[r²SCAN] CoFe3 (Immm, #71), +1.5% (010) biaxial strain: a = 2.875 Å, unit-cell edge length b = 3.970 Å, unit cell dimension c = 8.208 Å, crystallographic density Dx = 8.028 g/cm^3, avg. NN distance rNN = 2.452 Å, shortest Fe–neighbor distance in the first coordination shell = 2.451 Å
[TM] BiLa (P4/mmm, #123), at 1.5 GPa: electronic DOS in a window of about ±0.2 eV centered on the Fermi energy = 0.490 states/eV per atom
[GGA-PBEsol] PtTi5 (C2/m, #12): minimum optical phonon frequency ω_min at the Γ point (imaginary modes negative) = 73.03 cm^-1
[LDA] SnMn3 (P6_3/mmc, #194): volume = 12.8 Å3/atom
[LDA] MnCu2SiSSe3 (Cm, #8): calculated band-gap energy = 0.16 eV
[WC] SnInCa (P6_3/mmc, #194), at 2 GPa: electronic DOS in a window of about ±0.2 eV centered on the Fermi energy = 0.341 states/eV per atom
[r²SCAN] InK2H5 (P4/mmm, #123): effective mass of electrons = 0.41 m_0
[rVV10] In3Te4 (R-3m, #166): volume = 32.4 Å3/atom
[rMS-RPBEl] ScLuSe2 (P-3m1, #164): formation energy from the elements = -1.55 eV per atom
[v2-sregTM] MnTiVO4 (Cm), +1.6% biaxial strain in the (010) plane (remark: doubtful: the average over energy may be far from the value at the Fermi level itself, and can even change the other way): electronic DOS in a window of about ±0.2 eV centered on the Fermi energy = 0.188 states/eV per atom
[r²SCAN] Ni13Co2 (C2/m): average Ni-site bond length (8 nearest neighbors) = 2.456 Å
[GGA-PBEsol] SrMg2Au2In2 (R-3m): electronic DOS in a window of about ±0.2 eV centered on the Fermi energy = 0.411 states/eV per atom
[PET-OMat-S (machine-learned potential)] GdSbO4 (P2/c, #13): volume = 13.4 Å3/atom
[r2SCAN+D3(BJ)] P (P4_2/mnm, #136): crystallographic density Dx = 2.805 g/cm^3, avg. NN distance rNN = 2.043 Å, a = 3.569 Å, unit cell dimension c = 5.758 Å, shortest interatomic distance involving P = 2.043 Å [measured: P (phase not stated): density = 1.82 g/cm³ (300 K)]
[GGA-PBEsol] GdNiO2 (P4/mmm), at 4 GPa: a = 3.795 Å, unit cell dimension c = 3.125 Å, crystallographic density Dx = 9.147 g/cm^3, avg. NN distance rNN = 2.038 Å, shortest Ni–neighbor distance in the first coordination shell = 1.898 Å, maximum first-shell bond length around nickel = 1.898 Å
[HISS] La2Y2In2O (I4/mmm): electronic DOS in a window of about ±0.2 eV centered on the Fermi energy = 0.216 states/eV per atom, Voigt–Reuss–Hill shear modulus = 43.54 GPa, Young's modulus E in the Hill approximation = 106.7 GPa, elastic stiffness c11 = 128.5 GPa, elastic stiffness c12 = 50.64 GPa, elastic stiffness c13 = 29.59 GPa